Simulation summary

| compound | case | theory | remark | result |
|---|---|---|---|---|
| cyclic CH$_{2}$CH$_{2}$CH$_{2}$CHCHCH adsorbed on Si-terminated Mo$_{3}$Si(110) | - | optB88-vdW//rev-vdW-DF2 | the same calculation in rev-vdW-DF2 missed its lab check | E$_{form}$ using CH$_{4}$ gas and H$_{2}$ gas as references 4.56 eV |
| fluorine interstitial defect in a-In-Zn-O, In/Zn = 5/1 | at a site where it rests at charge -1 as a fluoride ion, with F bonded to In at 2.29 Å, Zn at 2.30 Å, In at 2.35 Å, In at 2.65 Å, Fermi level at the conduction band minimum, against ½F2 | HISS | a learned potential made the glass; not checked against measurements; one site in one model | formation energy in charge state -1 -3.72 eV |
| CH$_{2}$C(C)CCHCHC/Ru(0001) adsorption system | - | r2SCAN+rVV10//rev-vdW-DF2 | the same calculation in rev-vdW-DF2 missed its lab check | E$_{form}$ using CH$_{4}$ gas and H$_{2}$ gas as references 7.45 eV |
| SiHCl$_{2}$ adsorbed on NiSi(111) exposing both Ni and Si atoms | - | rev-vdW-DF2 | this method missed its lab check | formation energy relative to HCl(g), SiH$_{4}$(g) and H$_{2}$(g) -2.65 eV |
| CH$_{3}$CHC on the silicon-terminated (021) surface of C49-phase TiSi$_{2}$ (lattice parameters a < c < b) | - | RPBE//rev-vdW-DF2 | the same calculation in rev-vdW-DF2 missed its lab check | E$_{form}$ using CH$_{4}$ gas and H$_{2}$ gas as references 3.56 eV |
| CH3C adsorbed on Si-terminated IrSi(011) (axes b < a < c) | - | r2SCAN+rVV10//rev-vdW-DF2 | the same calculation in rev-vdW-DF2 missed its lab check | E$_{form}$ using CH$_{4}$ gas and H$_{2}$ gas as references 2.36 eV |
| interstitial oxygen near the interface between amorphous HfO$_{2}$ and the underlying amorphous InGaZn$_{4}$O$_{7}$ | 1.2 Å from interface 1 on the amorphous HfO$_{2}$ side, bonded to 2 O when charged +2 and to 2 Hf + 1 Zn when charged -2, E$_{F}$ at the valence-band top of amorphous InGaZn$_{4}$O$_{7}$, relative to molecular O$_{2}$ | HISS | one site in one model; its depth differs with its charge; not checked against measurements | defect formation energy in charge state +2 -2.50 eV |
| CHCHCC/CoSi$_{2}$(111) (Si-terminated) | - | rev-vdW-DF2 | this method missed its lab check | E$_{form}$ using CH$_{4}$ gas and H$_{2}$ gas as references 6.00 eV |
| CCHCHCCHCO/Rh(211) adsorption system | - | RPBE//rev-vdW-DF2 | the same calculation in rev-vdW-DF2 missed its lab check | formation energy relative to CH$_{4}$(g), H$_{2}$O(g) and H$_{2}$(g) 8.44 eV |
| interstitial Cl in amorphous In-Ga-Zn oxide (In:Ga:Zn = 2:3:1) | at a site where it rests at charge -1 as a chloride ion, with Cl bonded to In at 2.54 Å, Ga at 2.56 Å, Fermi level at the conduction band minimum, against ½Cl2 | HISS | a learned potential made the glass; not checked against measurements; one site in one model | formation energy in charge state -1 -1.66 eV |
| CH2CCHC adsorbed on Co(0001) | - | rev-vdW-DF2 | this method missed its lab check | E$_{form}$ using CH$_{4}$ gas and H$_{2}$ gas as references 4.51 eV |
| SiC adsorbate on the silicon-terminated (112) face of tetragonal-phase WSi$_{2}$ | - | RPBE//rev-vdW-DF2 | the same calculation in rev-vdW-DF2 missed its lab check; the surface itself rearranges | formation energy relative to CH$_{4}$(g), SiH$_{4}$(g) and H$_{2}$(g) 1.82 eV |